Simulation summary

At the r²SCAN+rVV10 level, a surface O atom (bonded to 3 Mo, and to Al of the adsorbate; 0.1 Å above the adsorbate-free surface's top heavy atom) beside intact adsorbed AlEt3 on half-monolayer (2×1) phase of O in triply coordinated sites on Mo(110) (areal coverage of 0.89 per square nanometer) (remark: at best metastable, as a reacted form is lower) shows a shortest O–Mo bond length of 2.06 angstrom, a maximum O–Mo bond length of 2.20 angstrom and an oxygen–aluminum bond distance to the adsorbate of 1.86 angstrom.